{"formula": "Al(NMe2)3 adsorbed on bare NiAl(110)", "case": "adsorbed as the whole molecule, 1.08 per square nanometre", "xc": "vdW-DF2", "shortest bond from adsorbate Al to surface Ni [Å]": 2.44}